PBEsol on rescaled r2SCAN geometries predicts that S trapped at a vacancy in molybdenum [Im-3m, cubic] (S coordinated by 13 Mo) (remark: not checked against measurements) has a binding energy of interstitial sulfur to the vacancy excluding ZPE (positive for attraction) of 5.84 eV and an Eb(S–vacancy) for interstitial S (positive = bound, incl. r²SCAN ZPE) of 5.89 eV.